{"formula": "Hf6C5", "sg": "C2/m, #12", "xc": "DFT (r2SCAN)", "meta-GGA (r2SCAN) adsorption energy for *F [eV]": -2.403}
{"formula": "ordered BaZr0.75Ti0.25O3", "sg": "Im-3m, #229", "xc": "hybrid DFT (HSE06)", "calculated Eg^SOC [eV]": 4.11}
{"formula": "TlBi", "sg": "P21/m", "case": "(011) surface", "xc": "RPBE", "vacuum work function [eV]": 3.66}
{"formula": "Zr8Ge7MoO32", "sg": "I-4, #82", "xc": "hybrid DFT (HSE06)", "calculated band-gap energy [eV]": 2.87}
{"formula": "Sr4SnO6", "sg": "R-3c", "xc": "DD-r2SCANH with spin-orbit coupling", "calculated band-gap energy [eV]": 5.99}
{"formula": "P4S4 (tetraphosphorus tetrasulfide)", "sg": "P2_1/c, #14", "case": "(110) facet", "xc": "r2SCAN+rVV10", "surface energy per unit area [J m⁻²]": 0.17}
{"formula": "NiTeO4", "sg": "P21/c", "case": "neutral Ni vacancy, Ni-rich", "xc": "r2SCAN+U", "formation energy [eV]": 5.98}
{"formula": "Tl2Cd5Se8", "sg": "I-4m2, #119", "case": "point defect Va_Se⁰", "xc": "r2SCAN+rVV10", "net moment change per monovacancy (ΔM_vac) [Bohr magnetons]": 0.00}
{"formula": "Sc3MnC3", "sg": "Cmcm, #63", "case": "point defect H_i", "xc": "DFT (r2SCAN)", "remark": "in a cell of 28 atoms", "single-atom hydrogen binding energy in the host [eV]": 0.66, "relaxation volume of one H interstitial [Å³]": 1.0}
{"formula": "GdScGe2O7", "sg": "C2", "xc": "DFT (r2SCAN)", "volume [Å³/atom]": 13.2}
{"formula": "Ca2Ni3O8", "sg": "C2/m, #12", "case": "face: (1 0 0)", "xc": "a learned potential, on slabs that it relaxed and DFT didn't", "mean surface energy γ of the equilibrium morphology (slabs relaxed by ML force field, not by DFT) [J m⁻²]": 1.29, "fractional contribution of the dominant facet family to the Wulff surface area, using MLFF-relaxed rather than DFT-relaxed slabs [%]": 32, "flatness of the Wulff construction from slabs optimized with a machine-learned interatomic potential and not with DFT": 1.03, "equilibrium morphology elongation (slabs optimised with an ML potential, not with DFT)": 1.21, "sphericity Ψ of the Wulff construction from slabs optimized with a machine-learned interatomic potential and not with DFT": 0.93, "Wulff area fraction of {100} from slabs relaxed with a machine-learned potential and not with DFT [%]": 7}
{"formula": "HfAu3", "sg": "Pmmn", "case": "(011) surface", "xc": "DFT (r2SCAN)", "surface energy per unit area [J m⁻²]": 1.27}
{"formula": "BiScO4", "sg": "Cmmm, #65", "xc": "hybrid DFT (HSE06)", "volume [Å³/atom]": 12.7}
{"formula": "MnFeP2", "sg": "Pmc2_1, #26", "xc": "DFT (r2SCAN)", "elastic shear modulus [GPa]": 128, "Young's modulus of elasticity [GPa]": 298}
{"formula": "Fe2VSe3", "sg": "P2_1/m, #11", "xc": "r2SCAN+rVV10", "calculated density [g/cm^3]": 5.48, "energy relative to competing phases [meV per atom]": 41, "atomisation energy per atom [eV/atom]": 4.40}
{"formula": "VB3", "sg": "C2/m, #12", "xc": "DFT (r2SCAN)", "calculated density [g/cm^3]": 4.49, "energy relative to competing phases [meV per atom]": 35, "atomisation energy per atom [eV/atom]": 6.36, "electronic DOS g(EF) [per eV per atom]": 0.18}
{"formula": "CaB2O4", "sg": "Pbcn", "case": "compare: structure", "xc": "PBEsol against the same structure relaxed again", "relative energy ΔE_PBEsol referenced to the lower-energy structure reported for the trial [meV per atom]": 44}
{"formula": "As4S3 (tetraarsenic trisulfide)", "sg": "R-3m, #166", "xc": "r2SCAN+D4", "formation energy [eV/atom]": -0.05}
{"formula": "Hf36ZrSi17C18", "sg": "P-6m2, #187", "xc": "DFT (r2SCAN)", "B0 [GPa]": 166}
{"formula": "LiCdAsO4", "sg": "Pnma", "xc": "r2SCAN+rVV10", "calculated density [g/cm^3]": 4.99, "energy relative to competing phases [meV per atom]": -3, "atomisation energy per atom [eV/atom]": 4.20}
{"formula": "NpNi4Pt(110) surface", "sg": "F-43m, #216", "xc": "DFT (r2SCAN)", "surface energy per unit area [J m⁻²]": 1.92}
{"formula": "TaCuGa2(103) surface", "sg": "I4/mmm, #139", "xc": "DFT (r2SCAN)", "surface energy per unit area [J m⁻²]": 0.75}
{"formula": "ordered CuIn0.5Al0.5S2", "sg": "I-4, #82", "xc": "hybrid DFT (HSE06)", "valence-band Nv*K* at the HSE06 level": 2.0, "mh* in the lightest direction (HSE06) [m₀]": 1.22, "mh* in the heaviest direction (HSE06) [m₀]": 1.55, "minimum same-k energy spacing between the topmost valence band and the next near the valence band maximum in HSE06 [eV]": 0.04, "assured p-type complexity factor at the HSE06 level": 2.0, "assured HSE06 hole DOS effective mass [m₀]": 2.29}
{"formula": "Cr4RhSn3(PO4)8", "sg": "Cm, #8", "xc": "r2SCAN+U", "calculated density [g/cm^3]": 4.20, "energy relative to competing phases [meV per atom]": 117, "electronic DOS g(EF) [per eV per atom]": 0.17}